- (100)-(2×1) Si0.5Ge0.5 with one F on each dimer atom, etch step (*Ge)2GeF2 + H(g) → (*Ge)GeHF2 + *Ge• (H• breaking the Ge-Ge back bond; once the site has reacted with 1 F2), 1.22 nm² slab cell: HSE06-D3(BJ)//r2SCAN+rVV10 with a ωB97M-V cluster correction (remark: not checked against measurements; its electronic state is in doubt; one random arrangement of the alloy) reaction energy referenced to the separated reactants -1.40 eV
- (110) RuAl with 1.0 Br nm⁻² on its terrace, etch step *Al + *Br → AlBr(g) (the Al is an adatom, and takes Br from the terrace), 1.00 nm² slab cell: r2SCAN+rVV10 (remark: not checked against measurements; r2SCAN+rVV10's magnetism here may be an artefact) overall reaction energy to the desorbed products 3.52 eV, E_rxn to the adsorbed product state 0.01 eV, desorption energy of the gaseous reaction product 3.51 eV
- reaction (MeCp)* → cyclo[C(CH2)CHCHCHCH]* + H* on Al/Sc-terminated Al3Sc(111): rev-vdW-DF2 (remark: not checked against measurements) ΔE_rxn (species adsorbed separately) 0.07 eV
- RuO2* → RuO* + O* on Ru(0001) precovered with 5.9 N/nm², slab cell with a surface area of 1.02 nm²: r2SCAN+rVV10//rev-vdW-DF2 (remark: this method puts whole depositions too far uphill) ΔE_rxn (species adsorbed separately) -0.45 eV
- otherwise bare Al0.25Ga0.75N(10-10), reaction Mg(C5H5)2(g) + NH2* → NH(MgC5H5)* + C5H6(g) (exchange with a surface group; the two bonds swap partners) at a surface Ga atom, next to an H-covered N atom, in-plane cell area 1.29 nm²: ωB97M-V//r2SCAN+rVV10 (remark: not checked against measurements; one random arrangement of the alloy) E_rxn (separated products vs. separated reactants) -1.86 eV, energy change from separated reactants to products still adsorbed on the surface -2.57 eV, energy cost of desorbing the gaseous product from the surface 0.71 eV
- otherwise clean GaAs(001)-c(4×4)α, reaction H* + H* → H2(g) (recombinative desorption) at the two atoms of one dimer (Ga-H and As-H), middle dimer in its block, cell area 1.28 nm²: HSE06-D3(BJ)//r2SCAN+rVV10 (remark: not checked against measurements; the surface rearranged as it relaxed) reaction energy with products at infinite separation 0.12 eV, reaction energy ΔE before by-product desorption, products adsorbed 0.03 eV, energy cost of desorbing the gaseous product from the surface 0.09 eV
- chlorine-assisted abstraction NH3* + Cl* → NH2* + HCl* on Rh(111) precovered with 4.0 Cl per nm², slab cell with a surface area of 1.01 nm²: optB88-vdW//rev-vdW-DF2 (remark: not checked against measurements; an adsorbed state may be short-lived) ΔE_rxn (species adsorbed separately) 1.46 eV
- SiF3(a) → SiF2(a) + F(a) on the Mo(111) facet: RPBE//rev-vdW-DF2 (remark: not checked against measurements) ΔE_rxn (species adsorbed separately) -0.16 eV